First-principles data

crystal & symmetry & case & functional & ΔHf [eV atom⁻¹] \\
\hline
LuO7PtRbTe & Ima2 & - & PBEsol & -1.63 \\
chromium vanadium oxide CrVO5 & P4/n & - & r²SCAN+U & -1.97 \\
CO4Tl4 & P21/m & - & r2SCAN & -1.00 \\
zinc indium oxide Zn2InO4 & P-1 & - & r2SCAN & -1.52 \\
scandium gallium nitride ScGa2N3 & C2/m & NM calculation & r2SCAN & -0.82 \\
As2CaSe4 & P21/c & - & r2SCAN & -0.73 \\
bismuth chromite (BiCrO3) & R3c & - & r²SCAN+rVV10 & -1.91 \\
InSnSb & Cm & no spin & r²SCAN+rVV10 & -0.07 \\
CCaI & C2/m & - & r²SCAN+rVV10 & -0.97 \\
Mn2SeTe2 & Cmcm & - & r²SCAN+rVV10 & -0.42 \\
BaCa2V18O48 & P-1 & - & r²SCAN+U & -2.42 \\
NbCrGe & P-62m & - & r2SCAN & -0.30 \\
manganese cobalt boride Mn22CoB6 & C2 & - & r2SCAN & -0.16 \\
zirconium nickel silicide ZrNiSi & F-43m & - & r²SCANh & -0.92 \\
Cu2Co3O5 & P3m1 & - & r²SCAN+U & -1.05 \\
nickel cobalt vanadium oxide NiCoVO5 & C2/c & - & r²SCAN+U & -1.66 \\